DFT (PBEsol) gives AlHf$_{3}$Mn$_{4}$ (R-3m) a magnetic moment of 0.57 μB per atom. DFT (PBEsol) predicts that ordered Zn$_{0.6}$Hg$_{0.4}$S$_{0.8}$Se$_{0.2}$ (I-4m2) has an average electron effective mass of 0.06 m0. non-SCC DFTB (tight binding) gives SiO2 (Cc) (+0.75% biaxial strain in the (001) plane) a ΔE vs. the undeformed cell of 0.338 meV/atom and an average in-plane normal stress (+ tensile, − compressive) of 0.502 GPa. DFT (LDA) predicts that As$_{2}$Ga$_{4}$NP (P3m1) has a mean density of states in a window of roughly ±0.2 eV centred on E$_{F}$ of 0.073 states/eV per atom.